Simulation summary

NaNi2O4 (space group Pc, monoclinic) / r2SCAN+U / shortest Ni–O bond length 1.84 Å / shortest Na–O bond length 2.32 Å
Ba2GaTiSe5 (space group Cmc21) / r2SCAN+rVV10 / shortest Ga–Se bond length 2.35 Å / shortest Ti–Se bond length 2.48 Å / shortest Ba–Se bond length 3.23 Å
Ni2Mn3O8 (space group C2/m, monoclinic) / r2SCAN+U / shortest Mn–O bond length 1.85 Å / shortest Ni–O bond length 1.95 Å
BaNi3Sb2 (space group C2/m, monoclinic) / r2SCAN / Ni–Ni nearest-neighbor distance 2.29 Å / shortest Ni–Sb bond length 2.44 Å / shortest Ba–Sb bond length 3.49 Å
AcMg6In2 (space group P4/mmm, tetragonal) / r2SCAN / In–In nearest-neighbor distance 2.86 Å / shortest Mg–In bond length 2.90 Å / Mg–Mg nearest-neighbor distance 3.16 Å / shortest Ac–In bond length 3.61 Å
Sr2AmTaO6 (space group P21/c) / r2SCAN / shortest Ta–O bond length 2.00 Å / shortest Am–O bond length 2.31 Å / shortest Sr–O bond length 2.51 Å
Ti6RhGa (space group Amm2, orthorhombic) / r2SCAN / shortest Ti–Rh bond length 2.68 Å / Ti–Ti nearest-neighbor distance 2.71 Å / shortest Ti–Ga bond length 2.72 Å
Ba2Au2In (space group Cmmm, orthorhombic) / r2SCAN / Au–Au nearest-neighbor distance 2.94 Å / shortest Au–In bond length 3.04 Å / shortest Ba–Au bond length 3.33 Å
C14H18N4O4S2 (space group P-1, triclinic) / r2SCAN+rVV10 / shortest H–O bond length 1.01 Å / shortest C–H bond length 1.08 Å / shortest C–N bond length 1.16 Å / C–C nearest-neighbor distance 1.38 Å / shortest O–S bond length 1.53 Å
Rb2Cu(H2P2O7)2·2H2O (space group P-1, triclinic) / r2SCAN+U / shortest H–O bond length 0.97 Å / shortest P–O bond length 1.50 Å / shortest Cu–O bond length 1.97 Å / shortest Rb–O bond length 2.94 Å
SrFeAl4 (space group Pmma) / r2SCAN / shortest Fe–Al bond length 2.35 Å / shortest Sr–Fe bond length 3.22 Å
SnIrS4 (space group P2/m, monoclinic) / r2SCAN+rVV10 / shortest Ir–S bond length 2.34 Å / shortest Sn–S bond length 2.55 Å
K3PrTb2Te6 (space group C2/m, monoclinic) / r2SCAN+rVV10 / shortest Tb–Te bond length 3.11 Å / shortest Pr–Te bond length 3.19 Å / shortest K–Te bond length 3.44 Å
Tl2PbCrCl6 (space group P-1, triclinic) / r2SCAN+U+rVV10 / shortest Cr–Cl bond length 2.40 Å / shortest Pb–Cl bond length 2.84 Å / shortest Tl–Cl bond length 3.21 Å
Y2Zn2Ga3 (space group Cmcm) / r2SCAN / Ga–Ga nearest-neighbor distance 2.43 Å / shortest Zn–Ga bond length 2.49 Å / shortest Y–Ga bond length 3.05 Å
Ti4CuGaC2 (space group P-6m2, hexagonal) / r2SCAN / shortest Ti–C bond length 2.10 Å / shortest Ti–Cu bond length 2.73 Å / shortest Ti–Ga bond length 2.81 Å